Computed values

SrCu2Zn5 [Immm] was studied in DFT (r2SCAN), where its elastic constant (C44) equals 16.7 GPa, its elastic constant (C55) equals 29.0 GPa and its elastic constant (C66) equals 36.1 GPa.
Within r2SCAN+U, Sr3LaFe2Ta2O12 [P1] is found to have an elastic constant (C11) of 273 GPa, an elastic constant (C12) of 116 GPa, an elastic constant (C13) of 126 GPa, an elastic constant (C22) of 233 GPa, an elastic constant (C23) of 117 GPa and an elastic constant (C33) of 241 GPa.
Within DFT (r2SCAN), AlVO4 [Pnc2] is found to have an elastic constant (C44) of 41.8 GPa, an elastic constant (C55) of 115 GPa and an elastic constant (C66) of 149 GPa.
Ni5GeB [P4/mmm] was studied in DFT (r2SCAN), where its elastic constant (C11) equals 309 GPa, its elastic constant (C12) equals 211 GPa, its elastic constant (C13) equals 161 GPa, its elastic constant (C33) equals 355 GPa, its elastic constant (C44) equals 75.8 GPa and its elastic constant (C66) equals 160 GPa.
Within DFT (r2SCAN), Cu2CdSiTe2S2 [Fmm2] is found to have an elastic constant (C44) of 32.2 GPa, an elastic constant (C55) of 33.3 GPa and an elastic constant (C66) of 15.6 GPa.
PdV2S6 [C2/m] was studied in r2SCAN+rVV10, where its elastic constant (C11) equals 48.6 GPa, its elastic constant (C12) equals 11.5 GPa, its elastic constant (C13) equals 21.9 GPa, its elastic constant (C22) equals 182 GPa, its elastic constant (C23) equals 33.5 GPa and its elastic constant (C33) equals 175 GPa.
DyPd2Ga [Pnma] was studied in DFT (r2SCAN), where its elastic constant (C44) equals 34.9 GPa, its elastic constant (C55) equals 42.7 GPa and its elastic constant (C66) equals 42.1 GPa.
Within DFT (r2SCAN), CdSO4 [Cmcm] is found to have an elastic constant (C44) of 26.9 GPa, an elastic constant (C55) of 45.9 GPa and an elastic constant (C66) of 20.6 GPa.